MgBeGe2P4 (I-4, No. 82), -3.6% (001) biaxial strain by r2SCAN meta-GGA → atomic volume 18.9 Å³ per atom
Zr2IrNi3 (R-3m, No. 166) by PBEsol+DMFT → max. long-lived d moment (PM state) 0.069 μ_B, instantaneous d-shell moment (maximum over sites) 1.052 μ_B, quasiparticle mass renormalization 1.207
Si3MoRu2 (P4/mmm) by GGA-PBEsol → DOS within ~0.4 eV of E_F 0.492 states/eV per atom, maximum zone-centre vibrational frequency of the computational cell 431.4 cm^-1
TiHfO4 (I41/a, No. 88) by SevenNet-0 (machine-learned potential) → wavenumber of the lowest-lying optical phonon at the Brillouin zone centre (negative if imaginary) 117.7 cm^-1